First-principles data

Calculations on a (10$\bar{1}$0) slab of Hf$_{6}$AlAs$_{2}$ (hafnium aluminum arsenide) (P$\bar{6}$2m, hexagonal) (12.5 Å film) with TM yield a work function φ of 3.75 eV. With HSE06, we obtain for a (1 1 0) slab of HfMoSi$_{4}$ (hafnium molybdenum silicide) (P4/mmm, tetragonal) (4.5 Å film) a work function φ of 4.09 eV. With r2SCAN+rVV10, we obtain for a (11$\bar{2}$0) slab of Mg-Ni-In compound MgNi$_{2}$In$_{4}$ (R$\bar{3}$m, rhombohedral) (10.7 Å film) a work function φ of 4.29 eV. Calculations on a (10$\bar{1}$0) slab of Y-Pt-Au-In compound Y$_{3}$PtAu$_{2}$In$_{3}$ (P$\bar{6}$2m, hexagonal) (6.6 Å film) with r2SCAN+SOC yield a work function φ of 3.37 eV. With r2SCAN, we obtain for a (1 1 0) slab of Ti-Ni-Cu compound TiNi$_{2}$Cu (P4/mmm, tetragonal) (6.4 Å film) a work function φ of 4.68 eV. Calculations on a (110) surface slab of Cu-Al compound CuAl$_{5}$ (about 9 Å thick ({111} on the underlying cubic axes), with Ga for the outermost Al) with HSE06 yield a work function φ of 4.01 eV. With r2SCAN, we obtain for a (10$\bar{1}$0) slab of Mg-Au-Cu-Al compound MgAu$_{4}$CuAl$_{2}$ (R$\bar{3}$m, rhombohedral) (6.4 Å film) (remark: doubtful: the cells may differ in a second way, such as a distortion that only some of them made, so their differences needn't come from the stated change) a work function φ of 4.45 eV. With r2SCAN, we obtain for a (1 1 0) slab of Yb-Hg compound YbHg (Pm$\bar{3}$m, cubic) (15.6 Å film) a work function φ of 3.33 eV. With vdW-DF-cx, we obtain for a (0 0 1) slab of Ba-Pb compound Ba$_{2}$Pb (Pnma, orthorhombic) (21.2 Å film) a work function φ of 2.86 eV. Calculations on a (1 0 0) slab of Sr-Pt-In compound Sr$_{2}$Pt$_{2}$In (C2/c, monoclinic) (9.9 Å film) with HSE06 yield a work function φ of 2.79 eV. Calculations on a (11$\bar{2}$0) slab of Co-Pd-Ni compound CoPdNi$_{2}$ (P$\bar{6}$m2, hexagonal) (7.7 Å film) with PBEsol yield a work function φ of 4.69 eV. Calculations on a (1 0 0) slab of Ag-Cu compound Ag$_{9}$Cu (C2/m, monoclinic) (9.9 Å film) with r2SCAN (remark: doubtful) yield a work function φ of 4.19 eV. With r2SCAN, we obtain for the (100) surface of WMo2Ge6 (Fmmm) (9.3 Å film) a work function φ of 4.33 eV. Calculations on a (1 1 0) slab of Y-Zr-Ga compound YZr$_{2}$Ga (Cmcm, orthorhombic) (8.3 Å film) with r2SCAN yield a work function φ of 3.15 eV. With PBEsol, we obtain for a (0 1 0) slab of Pt-Cu-Al compound Pt$_{6}$Cu$_{5}$Al (Cmmm, orthorhombic) (17.6 Å film) a work function φ of 5.22 eV. With r2SCAN, we obtain for a (1 1 0) slab of Ti-Nb-Mo compound TiNb$_{2}$Mo$_{3}$ (Amm2, orthorhombic) (7.8 Å film) a work function φ of 3.77 eV. With HSE06, we obtain for a (0 1 0) slab of Cr-Rh compound CrRh$_{2}$ (Cmcm, orthorhombic) (20.5 Å film) a work function φ of 4.85 eV. With PBEsol, we obtain for the (10-10) surface of MoNi2 (P6/mmm) (10.5 Å film) a work function φ of 4.94 eV. With rVV10, we obtain for a two-dimensional structure of NbFe$_{2}$Te$_{3}$ (niobium iron telluride) (P2$_{1}$/m, monoclinic) (2 layers) a work function φ of 4.55 eV. With PBEsol, we obtain for the (0001) surface of YZr3 (P63/mmc) (10.4 Å film) a work function φ of 3.82 eV. With r2SCAN, we obtain for the (10-10) surface of Ti2V4W3 (P-3m1) (11.3 Å film) a work function φ of 3.78 eV. With HSE06, we obtain for the (10-10) surface of Nb2Co3Al (P63/mmc) (12.6 Å film) a work function φ of 4.29 eV. With PBEsol, we obtain for a (1 1 0) slab of Hf-Ir-Cu-Al compound HfIrCuAl (F$\bar{4}$3m, cubic) (4.4 Å film) a work function φ of 4.05 eV. With PBEsol, we obtain for a (11$\bar{2}$0) slab of La$_{2}$NiCuO$_{6}$ (lanthanum nickel copper oxide) (R$\bar{3}$, rhombohedral) (10.9 Å film) a work function φ of 5.74 eV. Calculations on a (1 0 0) slab of BaInGa$_{2}$Ge (barium indium gallium germanide) (C2, monoclinic) (9.7 Å film) with AM05 yield a work function φ of 3.24 eV. Calculations on a (1 0 0) slab of U-Co-Sn compound U$_{2}$Co$_{2}$Sn (P4/mbm, tetragonal) (3.6 Å film) with PBEsol+SOC yield a work function φ of 3.06 eV. Calculations on a (1 0 0) slab of Au-Ag-In compound Au$_{6}$Ag$_{2}$In (C2/m, monoclinic) (8.7 Å film) with r2SCAN yield a work function φ of 4.69 eV. Calculations on the (010) surface of Sc4NS (C2/m) (5.0 Å film) with BEEF-vdW yield a work function φ of 3.31 eV. With PBEsol, we obtain for the (101) surface of Co5BSi2 (I4/mcm) (7.7 Å film) a work function φ of 4.86 eV. Calculations on a (0 0 1) slab of Ti-Nb compound Ti$_{3}$Nb$_{2}$ (I4/mmm, tetragonal) (7.3 Å film) with r2SCAN yield a work function φ of 3.32 eV. Calculations on a (10$\bar{1}$0) slab of Cr-Rh compound CrRh$_{5}$ (P$\bar{6}$2m, hexagonal) (4.0 Å film) with r2SCAN yield a work function φ of 4.25 eV. Calculations on a (101) surface slab of Mg$_{2}$Pt$_{4}$Pd$_{2}$B (magnesium platinum palladium boride) (about 9 Å thick ({111} on the underlying cubic axes), with Hg for the outermost Mg) with HSE06 yield a work function φ of 5.08 eV.